Calculated properties

Calculations on BiIn<sub>4</sub>S<sub>3</sub> [I4/mmm] with PET-OMAD-S (machine-learned potential) yield a V/N of 23.9 A^3/atom.
With r2SCAN meta-GGA, we obtain for Cu2CdSnSeTe3 [Cm] (-3% uniaxial strain along [100], other dimensions held) a ⟨d<sub>NN</sub>⟩ of 2.519 angstrom, a minimum first-shell distance around Te of 2.547 angstrom and a d<sub>max</sub> from Te to its first coordination shell of 2.806 angstrom.
With HSE06 hybrid DFT, we obtain for GaMg<sub>2</sub>Zr [I4/mmm] (remark: without LO-TO splitting) a highest Γ-point phonon frequency of 308 1/cm.
With r2SCAN meta-GGA, we obtain for Ir<sub>5</sub>Si<sub>3</sub> [Cmmm] a theoretical density of 16.10 g/cc, a ⟨d<sub>NN</sub>⟩ of 2.494 angstrom, a lattice parameter a of 7.047 angstrom, a length of lattice vector b of 8.075 angstrom, a cell parameter along the c axis of 3.789 angstrom and an average first-shell bond length around the Ir site of 2.700 angstrom.
With DFT (PBEsol), we obtain for NiCu<sub>3</sub>Co<sub>4</sub> [Immm] a magnetization M of 0.86 Bohr magnetons per atom.
With r2SCAN meta-GGA, we obtain for AlFe<sub>4</sub>Co<sub>8</sub>Si<sub>3</sub> [Pm-3m] a density of states within about 0.4 eV of the Fermi energy of 0.234 states/eV per atom, a spin polarization ratio near the Fermi energy of 38.13 % and a max. atomic spin moment m<sub>s</sub> of 3.059 Bohr magnetons.
With r2SCAN meta-GGA, we obtain for cubic Cs2CuIrBr6 [No. 225] (using the Cs2CuIrCl6 cell parameters) a ⟨d<sub>NN</sub>⟩ of 2.684 angstrom and a ⟨d⟩ from the Br site to its 2 NNs of 2.485 angstrom.
Calculations on HfZr<sub>3</sub>CN<sub>3</sub> [P4/mmm] with MS2 yield a V/N of 12.0 A^3/atom.
Calculations on GaMn<sub>2</sub>Ta [P4/mmm] with DFT (PBEsol) yield a magnetization M of 0.53 Bohr magnetons per atom.
With r2SCAN meta-GGA, we obtain for Sc2GeTe [P3m1] a lattice parameter a of 4.011 angstrom, a cell parameter along the c axis of 13.67 angstrom, a theoretical density of 5.061 g/cc and a ⟨d<sub>NN</sub>⟩ of 2.809 angstrom.
With DFT (PBEsol), we obtain for Zn2Cd2S3Se [Pmm2] an electron effective mass m* of 0.12 m_0.
Calculations on GaHg<sub>2</sub>AgS<sub>4</sub> [I-42m] with HSE06 hybrid DFT yield a V/N of 23.9 A^3/atom.